- Hf3SnZn2 [P4/mmm, no. 123]: PET-OMat-S (machine-learned potential) volume 19.4 Å3/atom
- CoCu4Sn [F-43m, no. 216]: PBEsol (remark: not the ground state; doubtful) total magnetic moment per atom 0.25 μ_B/atom
- Fe4PdPt3 [I4/mmm, no. 139]: PBEsol bulk modulus 222 GPa
- SZn [P3m1, no. 156], applied [0001]–[1-100] shear of +1.8%: r2SCAN ε_s 8.5; vs measured: unstrained SZn (F-43m): static permittivity = 8 (polycrystal, hot-pressed, at 8.5-12 GHz)